DFT results

SCAN+rVV10 run on orthorhombic GaHf3C (No. 63), Hf_i^{×}, 30-atom cell, from the pure elements (remark: doubtful: it includes the strain energy of another functional's geometry) finished: defect formation energy = 4.88 eV
HSE run on trigonal Al3NiPtCoZr3 (No. 143), Zr_Al^{×}, 27-atom cell, from the pure elements (remark: doubtful: it includes the strain energy of another functional's geometry) finished: defect formation energy = 1.85 eV
r2SCAN+SOC run on tetragonal Al2GaY (No. 123), Vac_Ga^{×}, 32-atom cell, from the pure elements finished: defect formation energy = 1.57 eV
LDA run on trigonal SnPb2SeTe2 (No. 156), Se_Sn^{×}, 24-atom cell, from the pure elements (remark: doubtful: it includes the strain energy of another functional's geometry) finished: defect formation energy = 2.05 eV
LDA run on Cd5STe4 (I-4m2), neutral Te interstitial, 30-atom cell, from the pure elements (remark: doubtful: it includes the strain energy of another functional's geometry) finished: defect formation energy = 1.54 eV
OFR2 run on orthorhombic Rh5V3 (No. 38), Va_Rh^{×} (site 3 of 3), 32-atom cell, Rh-rich (remark: doubtful: it includes the strain energy of another functional's geometry) finished: defect formation energy = 2.88 eV
GGA-PBEsol run on orthorhombic CoFe14Mn (No. 65), Vac_Fe^{×} (site 2 of 6), 32-atom cell, from the pure elements finished: defect formation energy = 2.40 eV
SG4 run on Y2PtGa8 (P4/mmm), neutral Ga vacancy (site 2 of 3), 33-atom cell, from the pure elements (remark: doubtful: it includes the strain energy of another functional's geometry) finished: defect formation energy = 1.33 eV
SevenNet-0 (machine-learned potential) run on FeCo2PtNi4 (Pmmm), neutral Ni vacancy (next to 4 Co, 4 Fe and 4 Ni), 32-atom cell, from the pure elements finished: defect formation energy = 1.24 eV
HSE run on Cd6S5Se (R3), neutral Se-on-S antisite (site 1 of 3), 24-atom cell, from the pure elements finished: defect formation energy = 0.07 eV
GGA-PBEsol run on rhombohedral Al3Ga4Sb7 (No. 146), Vac_Sb^{×} (next to 3 Al and 1 Ga), 28-atom cell, from the pure elements finished: defect formation energy = 3.18 eV
r²SCAN run on RhAl5 (I4/mcm), neutral Al vacancy (2-fold site), 48-atom cell, Al-rich finished: defect formation energy = 1.76 eV
r²SCAN run on orthorhombic ZnSnSe2 (No. 59), H_i^{×}, 32-atom cell, from the pure elements finished: defect formation energy = 1.64 eV
GGA-PBEsol run on trigonal InBaTeO6 (No. 149), In_i^{×}, 27-atom cell, from the pure elements finished: defect formation energy = -6.13 eV
HSE run on Mg5CuZn4 (P4/mmm), neutral Zn-on-Mg antisite (site 3 of 3), 40-atom cell, from the pure elements (remark: doubtful: it includes the strain energy of another functional's geometry) finished: defect formation energy = -0.04 eV
r²SCAN run on trigonal Ti2TaC2Si (No. 164), Si_C^{×} (next to 3 Ta and 3 Ti), 48-atom cell, from the pure elements finished: defect formation energy = 4.20 eV
GGA-PBEsol run on rhombohedral Zr4ScSe8 (No. 166), Ar_i^{×}, 26-atom cell, from the pure elements finished: defect formation energy = 2.70 eV
SOGGA run on YZrZn (Cmcm), neutral Zr interstitial, 36-atom cell, from the pure elements (remark: doubtful: it includes the strain energy of another functional's geometry) finished: defect formation energy = 2.17 eV
HSE run on triclinic Pb7S3Se3Te (No. 1), Vac_Se^{×} (site 2 of 3), 28-atom cell, from the pure elements finished: defect formation energy = 2.43 eV
r²SCAN run on trigonal In3AgPtIrY3 (No. 143), Ag_In^{×}, 27-atom cell, from the pure elements finished: defect formation energy = 0.77 eV
LDA run on Au5Ag3In6Sn2 (Pmm2), neutral Sn vacancy (next to 1 Ag and 6 Au), 32-atom cell, from the pure elements (remark: doubtful: it includes the strain energy of another functional's geometry) finished: defect formation energy = 1.89 eV
r²SCAN run on monoclinic Zr5C4N (No. 12), Vac_C^{×} (site 1 of 2), 30-atom cell, from the pure elements finished: defect formation energy = 1.78 eV
GGA-PBEsol run on monoclinic ordered In0.8Al0.2P0.8Sb0.2 (No. 8), Vac_In^{×} (site 1 of 4), 30-atom cell, from the pure elements (remark: doubtful) finished: defect formation energy = 3.81 eV
MACE-MPA-0 (machine-learned potential) run on tetragonal Ni4MgAs2 (No. 136), Mg_Ni^{×}, 28-atom cell, from the pure elements finished: defect formation energy = 0.17 eV